DFT results

## UPtGa₅ [P4/mmm, no. 123]
HSE06 results
remark: doubtful: the cells may be in different spin or electronic states, so their differences needn't come from the stated change
near-Fermi-level density of states (DOS, window half-width ≈ 0.2 eV): 0.268 states/eV per atom

## Cd₄Hg₃S₆Se [R3m, no. 160]
PET-OMat-S+D3(BJ) (machine-learned potential) results
shear modulus (VRH average): 15.67 GPa
modulus of elasticity (Hill average): 43.01 GPa
elastic constant C11: 83.07 GPa
elastic constant C12: 45.22 GPa
elastic constant C13: 40.29 GPa
elastic constant C33: 87.74 GPa

## InGa3Al4N2P6 [Cm], +2.4% shear strain between [100] and [010]
WC results
calculated energy band gap: 0.00 eV

## LiVPt2 [P4/mmm]
PBEsol results
calculated energy band gap: 0.00 eV